DFT results

r2SCAN ΔSCF on r2SCAN+rVV10 geometries predicts that a surface Al atom (bonded to 3 O, and to O of the adsorbate; 0.3 Å above the adsorbate-free surface's top heavy atom) beside intact adsorbed CO2 on bare α-Al2O3(0001) (coverage 0.73 per nm²) has an Al 2p3/2 core-level shift with respect to the substrate line of 0.42 eV, a ΔBE_initial(Al 2p3/2) vs. substrate peak of -0.05 eV and a final-state (screening) contribution to the Al 2p3/2 binding energy shift from the substrate line of 0.47 eV.